{"compound": "hexagonal Zr2Cr3Si", "space_group": "P6_3/mmc", "system": "neutral zirconium-site vacancy (VZr), 36-atom host supercell, chemical potentials taken from the elemental phases", "method": "PBEsol", "defect formation enthalpy ΔH_f [eV]": 3.9}
{"compound": "Cr3Mn3O8", "space_group": "C2/m", "system": "neutral Cr vacancy (site 2 of 2), 28-atom cell, from the pure elements", "method": "HSE06", "remark": "not the ground state", "defect formation enthalpy ΔH_f [eV]": 7.1}
{"compound": "Sc2AsSe", "space_group": "P4/mmm", "system": "neutral As-on-Sc antisite (next to 4 As and 2 Se), 32-atom cell, from the pure elements", "method": "HSE06", "remark": "doubtful: it includes the strain energy of another functional's geometry", "defect formation enthalpy ΔH_f [eV]": 5.0}
{"compound": "hexagonal Zr4AuN3", "space_group": "P6_3/mmc", "system": "neutral nitrogen-site vacancy (VN) (site 2 of 2), 48-atom host supercell, chemical potentials taken from the elemental phases", "method": "r2SCAN+SOC", "remark": "doubtful: it includes the strain energy of another functional's geometry", "defect formation enthalpy ΔH_f [eV]": 4.0}
{"compound": "rhombohedral TaSiC2", "space_group": "R3m", "system": "neutral carbon-site vacancy (VC) (site 6 of 8), 48-atom host supercell, chemical potentials taken from the elemental phases", "method": "SOGGA", "remark": "doubtful: it includes the strain energy of another functional's geometry", "defect formation enthalpy ΔH_f [eV]": 0.5}
{"compound": "monoclinic ordered Ba0.5Ca0.5N2", "space_group": "C2", "system": "neutral calcium-site vacancy (VCa), 24-atom host supercell, chemical potentials taken from the elemental phases", "method": "HSE06", "remark": "doubtful: it includes the strain energy of another functional's geometry", "defect formation enthalpy ΔH_f [eV]": 2.3}
{"compound": "trigonal ordered PtS0.8Se0.6Te0.6", "space_group": "P3m1", "system": "neutral selenium antisite on the platinum site (SePt) (site 1 of 5), 45-atom host supercell, chemical potentials taken from the elemental phases", "method": "r2SCAN+D3(BJ)", "defect formation enthalpy ΔH_f [eV]": 2.0}
{"compound": "rhombohedral Nb2VWC3", "space_group": "R3m", "system": "neutral tungsten antisite on the vanadium site (W_V), 28-atom host supercell, chemical potentials taken from the elemental phases", "method": "HSE06", "remark": "doubtful: it includes the strain energy of another functional's geometry", "defect formation enthalpy ΔH_f [eV]": 0.6}
{"compound": "tetragonal ordered LaNi2Ge0.5Si1.5", "space_group": "P-4m2", "system": "neutral silicon-site vacancy (VSi) (5-fold site), 30-atom host supercell, chemical potentials taken from the elemental phases", "method": "HSE06", "remark": "doubtful: it includes the strain energy of another functional's geometry", "defect formation enthalpy ΔH_f [eV]": 2.5}
{"compound": "cubic Fe7Rh", "space_group": "Im-3m", "system": "neutral iron-site vacancy (VFe) (next to 6 Fe and 2 Rh), in the rhodium-rich limit, using a cell of 32 atoms", "method": "PBEsol", "defect formation enthalpy ΔH_f [eV]": 2.2}
{"compound": "CsLi2YBr6", "space_group": "P1", "system": "neutral Br vacancy (site 6 of 6), 30-atom cell, from the pure elements", "method": "BEEF-vdW", "remark": "doubtful: it includes the strain energy of another functional's geometry", "defect formation enthalpy ΔH_f [eV]": 4.2}
{"compound": "tetragonal Ca2Ag4ZnAl3", "space_group": "P-4m2", "system": "neutral silver-site vacancy (VAg) (site 3 of 3), 30-atom host supercell, chemical potentials taken from the elemental phases", "method": "r2SCAN", "defect formation enthalpy ΔH_f [eV]": 1.0}
{"compound": "tetragonal MnIr3", "space_group": "I4/mmm", "system": "neutral iridium-site vacancy (VIr) (site 2 of 2), in the manganese-rich limit, using a cell of 32 atoms", "method": "PBEsol", "defect formation enthalpy ΔH_f [eV]": 2.2}
{"compound": "tetragonal Fe5Co2Ni", "space_group": "I4/mmm", "system": "neutral iron-site vacancy (VFe) (next to 8 Fe), 32-atom host supercell, chemical potentials taken from the elemental phases", "method": "r2SCAN", "defect formation enthalpy ΔH_f [eV]": 1.8}
{"compound": "Sc8RuCu2", "space_group": "P-1", "system": "neutral Sc interstitial, 33-atom cell, from the pure elements", "method": "BEEF-vdW", "remark": "doubtful: it includes the strain energy of another functional's geometry", "defect formation enthalpy ΔH_f [eV]": 2.6}
{"compound": "hexagonal UFe3B2", "space_group": "P6/mmm", "system": "neutral uranium-site vacancy (VU), 36-atom host supercell, chemical potentials taken from the elemental phases", "method": "LDA", "remark": "doubtful: it includes the strain energy of another functional's geometry", "defect formation enthalpy ΔH_f [eV]": 4.4}
{"compound": "Ba2ZrTiO6", "space_group": "Fm-3m", "system": "neutral F interstitial, 30-atom cell, from the pure elements", "method": "r2SCAN+D3(BJ)-ATM", "remark": "doubtful: it includes the strain energy of another functional's geometry", "defect formation enthalpy ΔH_f [eV]": 0.4}
{"compound": "Hf3S2SeTe3", "space_group": "Cm", "system": "neutral Te vacancy (site 3 of 3), 27-atom cell, from the pure elements", "method": "r2SCAN", "remark": "doubtful: it includes the strain energy of another functional's geometry", "defect formation enthalpy ΔH_f [eV]": 3.1}
{"compound": "cubic CrAl7", "space_group": "Fm-3m", "system": "neutral chromium-site vacancy (VCr), in the aluminum-rich limit, using a cell of 32 atoms", "method": "HSE06", "remark": "doubtful: it includes the strain energy of another functional's geometry", "defect formation enthalpy ΔH_f [eV]": 0.5}
{"compound": "KNaMg2Bi2", "space_group": "P4mm", "system": "neutral Mg vacancy, 24-atom cell, from the pure elements", "method": "AM05", "remark": "doubtful: it includes the strain energy of another functional's geometry", "defect formation enthalpy ΔH_f [eV]": 1.9}
{"compound": "tetragonal SrZn4Ge3", "space_group": "P4/mmm", "system": "neutral interstitial zinc (Zn_i), 32-atom host supercell, chemical potentials taken from the elemental phases", "method": "r2SCAN", "defect formation enthalpy ΔH_f [eV]": 1.5}
{"compound": "orthorhombic Mg5PdZn2", "space_group": "Fmmm", "system": "neutral magnesium-site vacancy (VMg) (6-fold site), 32-atom host supercell, chemical potentials taken from the elemental phases", "method": "r2SCAN+SOC", "remark": "doubtful: it includes the strain energy of another functional's geometry", "defect formation enthalpy ΔH_f [eV]": 0.6}
{"compound": "rhombohedral Ti2Ni3Cu3", "space_group": "R32", "system": "neutral boron interstitial (B_i), 32-atom host supercell, chemical potentials taken from the elemental phases", "method": "OFR2", "remark": "doubtful: it includes the strain energy of another functional's geometry", "defect formation enthalpy ΔH_f [eV]": 0.6}
{"compound": "orthorhombic Ti2AgCuAl2", "space_group": "Amm2", "system": "neutral silver-site vacancy (VAg) (12-fold site), 36-atom host supercell, chemical potentials taken from the elemental phases", "method": "HSE06", "remark": "doubtful: it includes the strain energy of another functional's geometry", "defect formation enthalpy ΔH_f [eV]": 1.0}